Within HSE06+D3(BJ), Zr2Pt2S6TeSe in No. 8 (remark: doubtful: it includes the strain energy of another functional's geometry) is found to have a mixing enthalpy with respect to P3m1 ZrPtS3Te and P3m1 ZrPtS3Se of -0.336 meV/atom.